DFT results

Calculations on Ga on In's site near the interface of amorphous HfO2 on amorphous In2O3 (3.1 Å into the amorphous In2O3 from interface 1) with HISS (remark: one site in one model; a metastable level in HSE06; the glass itself may hold the carrier; the same calculation in HSE06 missed its lab check) yield an ε(+2/+1) − E_VBM, a-In2O3 of 2.71 eV.